compound, space group, system, theory, remark, result
pristine W(110), -, "O atom (bonded to C, and to 2 W of the surface) of intact adsorbed EtCOOH, surface coverage 0.88 nm⁻²", RPBE ΔSCF on r2SCAN+rVV10 geometries, not checked against measurements, "core-level O 1s binding-energy shift (relative to O bonded to C in gaseous EtCOOH, after adding the adsorbate-free surface's work function) -1.67 eV"
underdense amorphous InGaZnO4 of density 5.53 g/cm³, -, "O atom (of a hydroxyl; neighbours Ga at 1.91 Å (which has 5 O), In at 2.18 Å (5 O); H at 0.973 Å; 0.97 Å from the defect) at interstitial H (charge -1; as a hydroxyl; nearest metals Ga at 2.4 Å, In at 2.8 Å, In at 2.8 Å, Ga at 2.9 Å and Zn at 2.9 Å)", r2SCAN ΔSCF, "a learned potential made the glass; it may ionize in a larger cell; metals trap two of the electrons, and in HSE06 such forms are almost never as stable as charge +1; includes a lasting rearrangement of the glass; without the cell's charged background, about 0.2 eV higher per unit of positive charge", O 1s core-level binding energy shift relative to the O average in the defect-free film 0.87 eV
amorphous phase of In-Ga-Zn-O with 2:1:1 cation stoichiometry, -, "O atom (neighbours Ga at 1.85 Å (which has 4 O), Zn at 1.99 Å (4 O), In at 2.12 Å (6 O), In at 2.33 Å (5 O)), pristine structure from quench run 5", LAK ΔSCF on r2SCAN geometries, not checked against measurements; a learned potential made the glass, O 1s core-level binding energy shift relative to the O average in the defect-free film 0.27 eV
a-SiO2 with OH coverage of 4.1 nm⁻², -, "O atom (in C3H9OSi; bonded to C and Si; accepting an H bond from O) of the adsorbed product of the step O-H* + SiMe3(OMe) → O-SiMe2(OMe)* + CH4, surface coverage 0.69 nm⁻²", PBEsol ΔSCF on r2SCAN+rVV10 geometries, "not checked against measurements; one small patch, and a learned potential made the glass; the surface is metastable, as it has a lower form; the product may have lower forms", core-level O 1s binding-energy shift (relative to O bonded to C and Si in gaseous SiMe3(OMe)) 0.65 eV
amorphous HfO2 sandwiched between TiN(001) electrodes with 5.2 additional O atoms/nm², -, O atom (bonded to 3 Hf at 2.03 to 2.23 Å; 2.6 Å from the defect's centre; 4.5 Å into the amorphous HfO2 from the electrode's outer plane) at an O vacancy (4.2 Å into the amorphous HfO2 from the electrode's outer plane) in a stack, PBEsol ΔSCF on r2SCAN geometries, "atoms' shifts narrowly missed their lab check; one small model of the interface; the stack has a lower, rebuilt form; includes a wider rearrangement of the stack; atoms move off their sites; the defect has rebonded away from its first site", O 1s core-level shift (CLS) referenced to the same atom in the defect-free cell 0.89 eV; initial-state component of the O 1s CLS vs. the same atom in the defect-free cell 0.86 eV; final-state component of the O 1s CLS vs. the same atom in the defect-free cell 0.03 eV
amorphous phase of In-Ga-Zn-O with 2:1:2 cation stoichiometry, -, "O atom (neighbours Ga at 1.82 Å (which has 4 O), Zn at 1.88 Å (4 O), In at 2.13 Å (6 O)), pristine structure from quench run 2", HSE06 ΔSCF on r2SCAN geometries, not checked against measurements; a learned potential made the glass, O 1s core-level binding energy shift relative to the O average in the defect-free film 0.33 eV
cubic Y2O3, Ia-3, "interstitial H, charge +1, atom: O with 1 H at 0.99 Å, 4 Y at 2.36 to 2.68 Å and 1 O at 2.74 Å, 1.0 Å from the defect", HSE06 ΔSCF on r2SCAN geometries, such values missed their lab check; r2SCAN's shift here is within 25% of that measured for like bonds, binding-energy shift of the O 1s photoemission peak from its position in the defect-free material 2.85 eV
amorphous ternary oxide containing gallium and zinc in a mole ratio of 5 to 1, -, "O atom (of a hydroxyl; neighbours Ga at 2.08 Å (which has 5 O), Ga at 2.10 Å (5 O), Ga at 2.14 Å (5 O); H at 0.970 Å; 0.97 Å from the defect) at interstitial H (charge +1; as a hydroxyl; nearest metals Ga at 2.5 Å, Ga at 2.5 Å, Zn at 2.5 Å, Zn at 2.5 Å and Ga at 2.6 Å)", HSE06 ΔSCF on r2SCAN geometries, "a learned potential made the glass; includes a lasting rearrangement of the glass; without the cell's charged background, about 0.2 eV higher per unit of positive charge", O 1s core-level binding energy shift relative to the O average in the defect-free film 1.57 eV
wurtzite ZnO, P63mc, "In on Zn's site next to a vacancy of O, charge +1, atom: O with 3 Zn at 1.99 to 2.00 Å and 1 In at 2.13 Å, 2.1 Å from the defect", HSE06 ΔSCF on r2SCAN geometries, such values missed their lab check, binding-energy shift of the O 1s photoemission peak from its position in the defect-free material 0.45 eV
amorphous phase of In-Ga-Zn-O with 1:3:2 cation stoichiometry, -, "O atom (neighbours Ga at 1.81 Å (which has 4 O), Zn at 1.98 Å (4 O), Ga at 2.04 Å (5 O); 2.53 Å from the defect) at interstitial H (charge -1; as H on metal; nearest metals Zn at 1.7 Å, Zn at 1.7 Å, Zn at 2.4 Å, Zn at 3.1 Å and In at 3.1 Å)", r2SCAN ΔSCF, "not checked against measurements; a learned potential made the glass; usually not the lowest form at this charge; without the cell's charged background, about 0.2 eV higher per unit of positive charge", O 1s core-level binding energy shift relative to the O average in the defect-free film -0.04 eV
amorphous ternary oxide containing indium and gallium in a mole ratio of 1 to 1, -, "O atom (neighbours In at 2.11 Å (which has 4 O), In at 2.11 Å (6 O), In at 2.12 Å (6 O); 2.83 Å from the defect) at an O vacancy holding one H (charge -1; as H on metal; the missing O was bonded to 2 In and 1 Ga; nearest metals In at 1.8 Å, In at 2.1 Å, Ga at 2.1 Å, In at 3.7 Å and Ga at 3.7 Å)", LAK ΔSCF on r2SCAN geometries, "not checked against measurements; a learned potential made the glass; metals trap two of the electrons, and in HSE06 such forms are almost never as stable as charge +1; without the cell's charged background, about 0.2 eV higher per unit of positive charge", O 1s core-level binding energy shift relative to the O average in the defect-free film -0.97 eV
Al2O3 on (0001)-oriented GaN, -, O atom (bonded to 3 Al at 1.75 to 2.05 Å; 2.9 Å from the defect's centre; 5.1 Å into the amorphous Al2O3 from the interface at the Ga face (0001) of GaN) at an O vacancy (charge 0; 3.6 Å into the amorphous Al2O3 from the interface at the Ga face (0001) of GaN) in a stack, HSE06 ΔSCF, atoms' shifts narrowly missed their lab check; one small model of the interface; the glass has partly ordered, O 1s core-level shift (CLS) referenced to the same atom in the defect-free cell -0.37 eV
amorphous phase of In-Ga-Zn-O with 4:1:1 cation stoichiometry, -, "O atom (neighbours Ga at 1.82 Å (which has 4 O), Zn at 2.07 Å (5 O), In at 2.10 Å (6 O); 2.65 Å from the defect) at interstitial H (charge -1; as H on metal; nearest metals In at 1.7 Å, In at 2.1 Å, In at 3.1 Å, Ga at 3.2 Å and Ga at 3.4 Å)", LAK ΔSCF on r2SCAN geometries, "not checked against measurements; a learned potential made the glass; usually not the lowest form at this charge; without the cell's charged background, about 0.2 eV higher per unit of positive charge", O 1s core-level binding energy shift relative to the O average in the defect-free film -0.20 eV
(001) silicon with ZrO2 over an interlayer of SiO2, -, O atom (bonded to 3 Zr at 2.04 to 2.18 Å; 1.3 Å into the amorphous ZrO2 from the SiO2/ZrO2 interface nearest the channel's lower face) in a stack, r2SCAN ΔSCF on HSE06 geometries, atoms' shifts narrowly missed their lab check; one small model of the interface; a final state kept from drawing electrons into an empty level; includes this model's interface dipole, O 1s XPS chemical shift referenced to the mean line in the interior of the amorphous SiO2 above the channel -1.57 eV
model 4 of the SiO2/Si(001) interface, -, O atom (bonded to 2 Si at 1.63 to 1.66 Å with an angle of 133°; 1.2 Å into the Si from the interface) in a stack, r2SCAN ΔSCF on HSE06 geometries, atoms' shifts narrowly missed their lab check; one small model of the interface; includes this model's interface dipole, "O 1s core-electron binding energy shift (ΔCEBE), with the a-SiO2 interior average set to zero -1.32 eV"
Si(110):H with a single H on every topmost Si atom, -, "O atom (in C2H5O2; bonded to H and C) of reacted acetic acid (turned into C2H5O2 (with H from the slab, on Si)), surface coverage 0.80 nm⁻²", r2SCAN ΔSCF on r2SCAN+rVV10 geometries, not checked against measurements; other products may be lower, ΔBE(O 1s) vs. O bonded to H and C in AcOH(g) -2.54 eV; initial-state part of the O 1s shift (relative to O bonded to H and C in gaseous AcOH) -0.76 eV; final-state (screening) part of the O 1s shift (relative to O bonded to H and C in gaseous AcOH) -1.78 eV
a-La2O3-coated a-HfO2, -, O atom (bonded to 4 La at 2.32 to 2.63 Å; 5.8 Å into the amorphous La2O3 from the interface) in a stack, HSE06 ΔSCF, atoms' shifts narrowly missed their lab check; one small model of the interface, "O 1s core-electron binding energy shift (ΔCEBE), with the a-La2O3 interior average set to zero 0.09 eV"
monoclinic gallium oxide, -, "interstitial O (O_i), charge -2, atom: O with 4 Ga at 2.03 to 2.10 Å and 3 O at 2.38 to 2.41 Å, part of the defect", r2SCAN ΔSCF, such values missed their lab check, O 1s BE shift referenced to the mean over O sites in the pristine host -2.35 eV; initial-state term of ΔE_B(O 1s) (reference: mean over O sites in the perfect lattice) -2.08 eV; screening contribution to the O 1s binding-energy shift vs. the oxygen site average in the pristine crystal -0.27 eV
SiO2 on the {0001} faces of 4H-SiC, -, O atom (bonded to 1 C at 1.21 Å; bonded to the added C; 3.4 Å into the amorphous SiO2 from the interface at the C face (000-1) of 4H-SiC) at interstitial C (charge 0; 2.2 Å into the amorphous SiO2 from the interface at the C face (000-1) of 4H-SiC) in a stack, HSE06 ΔSCF, atoms' shifts narrowly missed their lab check; one small model of the interface; atoms move off their sites, O 1s core-level shift (CLS) referenced to the same atom in the defect-free cell -0.45 eV
a-HfO2-coated a-InGa3Zn2O8, -, "O atom (bonded to 2 Hf at 1.96 to 2.14 Å, 1 Ga at 2.30 Å and 1 In at 2.44 Å; 0.3 Å into the amorphous InGa3Zn2O8 from the interface) in a stack", r2SCAN ΔSCF on HSE06 geometries, atoms' shifts narrowly missed their lab check; one small model of the interface, "O 1s core-electron binding energy shift (ΔCEBE), with the a-InGa3Zn2O8 interior average set to zero -0.95 eV"
pristine Rh(111), -, "O atom (bonded to H and C, and to Rh of the surface) of intact adsorbed MeOH, surface coverage 1.01 nm⁻²", r2SCAN ΔSCF on r2SCAN+rVV10 geometries, not checked against measurements, "core-level O 1s binding-energy shift (relative to O bonded to H and C in gaseous MeOH, after adding the adsorbate-free surface's work function) -0.97 eV; initial-state part of the O 1s shift (relative to O bonded to H and C in gaseous MeOH, after adding the adsorbate-free surface's work function) 2.48 eV; final-state (screening) part of the O 1s shift (relative to O bonded to H and C in gaseous MeOH, after adding the adsorbate-free surface's work function) -3.45 eV"
α-alumina, R-3c, "Co-on-Al substitution (Co_Al), charge 0, atom: O with 3 Al at 1.85 to 1.96 Å and 1 Co at 1.92 Å, 1.9 Å from the defect", HSE06 ΔSCF on r2SCAN geometries, such values missed their lab check, binding-energy shift of the O 1s photoemission peak from its position in the defect-free material -0.23 eV
orthorhombic Hf0.5Zr0.5O2(100) slab supported on non-crystalline Al2O3, -, O atom (bonded to 3 Al at 1.75 to 1.97 Å; 2.4 Å from the defect's centre; 2.4 Å into the amorphous Al2O3 from the interface) at interstitial H (charge -1; 2.3 Å into the amorphous Al2O3 from the interface) in a stack, HSE06 ΔSCF, atoms' shifts narrowly missed their lab check; one small model of the interface; the alloy is an ordered stand-in; includes a wider rearrangement of the stack; atoms move off their sites; includes this model's interface dipole, core-level O 1s binding-energy shift (relative to the mean line inside the orthorhombic Hf0.5Zr0.5O2 without the defect) -0.60 eV
pristine Ir(111), -, "O atom (in CO; bonded to C; one of 2 alike) of reacted Mo(CO)6 (split into C4MoO4 (on Ir) and 2 × CO (on Ir)), surface coverage 0.98 nm⁻²", PBEsol ΔSCF on r2SCAN+rVV10 geometries, not checked against measurements; other products may be lower, "O 1s binding energy plus the adsorbate-free surface's work function, minus the 1s binding energy of O bonded to C in gaseous hexacarbonylmolybdenum -2.07 eV"
"bare NiSi (010) substrate (Pnma axes, b < a, c)", -, "O atom (bonded to 2 Si of the surface) of reacted NO (split into N (on Ni and Si) and O (on Si)), surface coverage 0.89 nm⁻²", RPBE ΔSCF on r2SCAN+rVV10 geometries, "not checked against measurements; the thin slab distorts; the surface is metastable, as it has a lower form; other products may be lower", XPS chemical shift of O 1s vs. O bonded to 2 H in H2O(g) (adsorbate-free surface work function added) -4.96 eV
amorphous phase of In-Ga-Zn-O with 3:1:2 cation stoichiometry, -, "O atom (neighbours Ga at 1.88 Å (which has 3 O), Zn at 1.96 Å (4 O), In at 2.24 Å (5 O), Zn at 2.31 Å (4 O); 2.24 Å from the defect) at an O vacancy (charge 0; the missing O was bonded to 2 In, 1 Ga and 1 Zn; nearest metals Ga at 1.5 Å, In at 1.9 Å, Zn at 2.0 Å, In at 2.6 Å and Ga at 3.0 Å)", LAK ΔSCF on r2SCAN geometries, not checked against measurements; a learned potential made the glass, O 1s core-level binding energy shift relative to the O average in the defect-free film 0.00 eV
amorphous In2O3, -, "O atom (neighbours In at 2.05 Å (which has 4 O), In at 2.07 Å (5 O), In at 2.08 Å (5 O)), pristine structure from quench run 2", HSE06 ΔSCF on r2SCAN geometries, not checked against measurements; a learned potential made the glass, O 1s core-level binding energy shift relative to the O average in the defect-free film 0.00 eV
m-hafnium oxide, -, "H–Mg complex (H_i–Mg_Hf), charge -1, atom: O with 1 H at 0.99 Å, 2 Hf at 2.13 to 2.23 Å and 1 Mg at 2.25 Å, 1.0 Å from the defect", PBEsol ΔSCF on r2SCAN geometries, such values missed their lab check, ΔE_B(O 1s) relative to the same site in the perfect lattice 1.16 eV; O 1s BE shift referenced to the mean over O sites in the pristine host 0.93 eV
a-SiO2-coated a-InGaZnO4, -, O atom (bonded to 1 Si at 1.58 Å and 1 In at 1.98 Å with an angle of 153°; 2.7 Å from the defect's centre; 1.2 Å into the amorphous SiO2 from the interface) at an O vacancy (charge 0; 1.3 Å into the amorphous InGaZnO4 from the interface) in a stack, HSE06 ΔSCF, atoms' shifts narrowly missed their lab check; one small model of the interface; includes a wider rearrangement of the stack; includes this model's interface dipole, O 1s core-level shift with respect to the mean binding energy in the interior of a-InGaZnO4 without the defect 0.04 eV
amorphous In-Ga-Zn oxide (In:Ga:Zn = 10:1:1), -, "O atom (of a hydroxyl; neighbours In at 2.12 Å (which has 6 O), In at 2.27 Å (5 O), In at 2.31 Å (6 O); H at 1.002 Å; 1.0 Å from the defect) at interstitial H (charge +1; as a hydroxyl; nearest metals In at 2.7 Å, In at 2.7 Å, In at 2.8 Å, In at 2.8 Å and In at 2.9 Å)", LAK ΔSCF on r2SCAN geometries, "a learned potential made the glass; without the cell's charged background, about 0.2 eV higher per unit of positive charge", O 1s core-level binding energy shift relative to the O average in the defect-free film 1.78 eV
amorphous phase of In-Ga-Zn-O with 2:1:3 cation stoichiometry, -, "O atom (neighbours Ga at 1.81 Å (which has 3 O), Ga at 1.88 Å (5 O), In at 2.12 Å (5 O); 2.1 Å from the defect) at an O vacancy holding one H (charge -1; as H on metal; the missing O was bonded to 1 In, 2 Ga and 1 Zn; nearest metals Ga at 1.3 Å, In at 1.7 Å, Zn at 2.7 Å, Ga at 3.1 Å and Zn at 3.3 Å)", LAK ΔSCF on r2SCAN geometries, "not checked against measurements; a learned potential made the glass; metals trap two of the electrons, and in HSE06 such forms are almost never as stable as charge +1; without the cell's charged background, about 0.2 eV higher per unit of positive charge", O 1s core-level binding energy shift relative to the O average in the defect-free film -0.20 eV
monoclinic HfO2(001) on amorphous SiO2, -, O atom (bonded to 2 Si at 1.63 Å with an angle of 135°; 4.0 Å from the defect's centre; 4.5 Å into the amorphous SiO2 from the interface) at interstitial H (charge +1; 6.7 Å into the amorphous SiO2 from the interface) in a stack, r2SCAN ΔSCF on HSE06 geometries, atoms' shifts narrowly missed their lab check; one small model of the interface; includes this model's interface dipole, "ΔBE of O 1s (reference: mean line inside monoclinic HfO2, defect absent) 2.77 eV"